DFT results

Compound & Case & Theory & Remark & Standard deviation of the site-dependent formation energy for the charge state q = -1 [eV] \\
\hline
chlorine substituting for oxygen in amorphous InGaZnO$_{4}$ with a low density of 5.53 g/cm³ & at E$_{F}$ = E$_{CBM}$, against ½Cl$_{2}$ and ½O$_{2}$ & r²SCAN & a learned potential made the glass; not checked against measurements; some of its traps are shallow in r2SCAN, and may ionise in a larger cell & 0.68 \\